DFT results

rhombohedral ordered GeTe$_{0.5}$Se$_{0.5}$ (R3m, rhombohedral) was studied in HSE06, where its total magnetic moment per atom equals 0.00 μ_B/atom.
Within HSEsol, rhombohedral AlIrSi$_{6}$ (R$\bar{3}$, rhombohedral) is found to have a total magnetic moment per atom of 0.00 μ_B/atom.
Within r2SCAN+rVV10, trigonal As$_{2}$S$_{3}$ (arsenic(III) sulfide) (P$\bar{3}$m1, trigonal) is found to have a total magnetic moment per atom of 0.00 μ_B/atom.
tetragonal Ag$_{2}$AsCuS$_{4}$ (I$\bar{4}$, tetragonal) was studied in HSE06, where its total magnetic moment per atom equals 0.00 μ_B/atom.